Q: What does HSE06 give for an Y substitutional on Si (Y_Si) in zinc blende Si0.5Ge0.5 (an ordered alloy, charge 0, spin 1/2, about Cs symmetry, nucleus: Ge with 3 Si at 2.37 to 2.39 Å and 1 Y at 2.82 Å, part of the defect and with the most spin) (remark: sensitive to the k-mesh; rough, as it's sensitive to the k-mesh; the isotropic part lacks core polarization)?
A: The principal ⁷³Ge hyperfine value (smallest in size) is -98.5 MHz, the principal ⁷³Ge hyperfine value (middle in size) is -98.5 MHz and the principal ⁷³Ge hyperfine value (largest in size) is -158 MHz.